Calculated properties

GGA-PBEsol predicts that CdZn₂Se₃ [Cmc2₁] has a lowest optical-branch frequency at the BZ center (negative for an imaginary mode) of 42.92 cm-1.